DFT-r2SCAN predicts that the (010) surface plane of orthorhombic Mn5Co6Al (space group Cmmm) has a surface energy per unit area of 2.4 J/m2.
DFT-r2SCAN predicts that Ag2PbO2 (space group C2/c) has a magnetization M of 0.0 μB per atom.
DFT-r2SCAN gives the (301) surface plane of tetragonal CaPd4Sn2 (space group P42/mnm) a surface energy per unit area of 1.1 J/m2.
DFT-r2SCAN predicts that orthorhombic NaLi2BO3 (space group Pmmn) has a magnetization M of 0.0 μB per atom.
a search for surface states (r²SCAN+rVV10) predicts that tetragonal Ag2CdSiTe4 (space group I-4) (remark: a learned potential puts a cut that couldn't be used 0.07 J/m² lower) has a calculated band gap of the surface at the semilocal level of 0.89 eV.
the study of a defect (r²SCAN+rVV10, against HSE06's band edges) predicts that a Ge atom occupying a Sn lattice site (Ge_Sn) in tetragonal MgCdSn2As4 (space group I-4) has an energy of formation of the defect with the Fermi energy at the gap centre, in the growth limit that favours it of 0.13 eV and a mid-gap defect formation energy minimised over sites and allowed chemical potentials of 0.12 eV.
DFT-r2SCAN predicts that the (110) surface of AgGaSeS (space group Cc) has a surface energy per unit area of 0.4 J/m2.
DFT-r2SCAN predicts that tetragonal NaCeMo2O8 (space group I-4) has a minimum anti-site pair energy of 0.38 eV.
DFT-r2SCAN predicts that the (112) surface plane of tetragonal WRu2 (space group I41/amd) has a surface energy per unit area of 3.0 J/m2.
the study of a defect (r²SCAN+rVV10, against HSE06's band edges) predicts that a B atom occupying a C lattice site (B_C) in triclinic AlC3NS2Cl5 (space group P-1) has an energy of formation of the defect with the Fermi energy at the gap centre, in the growth limit that favours it of 2.06 eV.
DFT-r2SCAN gives tetragonal SrCa2Mg (space group P4mm) a magnetization M of 0.0 μB per atom.
DFT-PBEsol gives Zr3Zn3O (space group Fd-3m) a magnetization M of 0.0 μB per atom.